crystal & symmetry & functional & lowest q = 0 optical phonon frequency ν_opt (minus sign if imaginary) [cm⁻¹] \\
\hline
As2 C1 Li2 & I4/mmm, #139 & DFT (LDA) & 37.35 \\
Al1 B1 P1 Sb1 & P3m1, #156 & PET-OMAD-S (machine-learned potential) & 80.74 \\